Task: estimate the MACE-MPA-0 (machine-learned potential) result for LiNbO3-type TaLiO3.
Answer: C44 86.71 GPa, isotropic Poisson ratio (VRH) 0.214, longitudinal acoustic velocity (polycrystalline average) 5.635 km s⁻¹, polycrystalline shear wave velocity 3.400 km s⁻¹ and elastic-constant Debye temperature TD 505.3 K
In the lab, it shows a C44 of 96 GPa (single crystal, 298 K, constant field), a Poisson's ratio of 0.207 (trigonal, 298 K, Hill average of measured adiabatic single-crystal elastic constants), a longitudinal speed of sound of 6.19 km/s, a transverse speed of sound of 3.514 km/s (trigonal, 298 K, Hill average of measured adiabatic single-crystal elastic constants) and a Debye temperature of 452 K (diffraction, tantalum-rich crystal, X-ray Debye-Waller factor).

Task: estimate the MACE-MPA-0 (machine-learned potential) result for B3N2P [P3m1].
Answer: C44 160.2 GPa, isotropic Poisson ratio (VRH) 0.278 and theoretical Vickers hardness (Hv, empirical model) 20.39 GPa